CdGaAsSe (No. 160) was studied in HISS+SOC, where its calculated Eg (direct) equals 1.322 eV and its direction-averaged hole mass mh (harmonic mean) equals 0.162 m0.